First-principles data

According to HSE06 ΔSCF on r²SCAN+rVV10 geometries, a Cl atom (bonded to 2 Zn of the surface; one of 2 alike) of reacted BCl3 (split into BCl (on O) and 2 × Cl (on Zn)) on hydroxylated wurtzite ZnO(0001), with 5.6 bridging OH per nm² (coverage 0.92 per nm²) (remark: not checked against measurements; the slab has an unscreened polarization field; other products may be lower) has a Cl 2p3/2 binding energy shift relative to Cl bonded to B in gas-phase BCl₃ of -5.51 eV.

According to r²SCAN+rVV10, the reaction SiHCl3(g) → SiHCl2* + Cl* (dissociative adsorption; SiHCl2 goes to the Sn atom and Cl to the Si atom) at the two atoms of one dimer (bare Si and bare Sn) on otherwise H-covered Si(001)-2×1 (2.36 nm² cell) has a TS distance between the Si and Sn atoms that become bonded of 3.04 Å, a TS distance between the Cl and Si atoms that become bonded of 2.30 Å, a d(Si–Cl) at the TS (bond cleaved) of 2.27 Å and a lower bound on ν‡ (imaginary mode, absolute value) of 91 1/cm.

At the ωB97M-V//ωB97X-D3(BJ) level, the gas-phase ion-pair formation e⁻ + Ta(SiMe3)Cl4 → TaCl4⁻ + SiMe3⁺ + e⁻ (remark: not checked against measurements; a ground state's spin is unsure) shows a 0 K thermochemical limit for the reaction of 6.22 eV.

At the LDA on r²SCAN+rVV10 geometries level, a shorted capacitor of tetragonal (P4mm) BaTiO3 (001) between SrO-ended SrMoO3(001) electrodes (17 cation planes thick, ending in TiO2, cubic perovskite SrMoO3 strained to fit the film, abrupt single-domain model) (remark: the same calculation in r2SCAN+rVV10 missed its lab check; carriers spilled into the film in r2SCAN+rVV10, so barriers and fields reflect a pinned band edge, not the interface; includes any change in the interface's bonding) shows an n-type SBH difference between polarization states (away from minus toward the electrode) of 0.41 eV.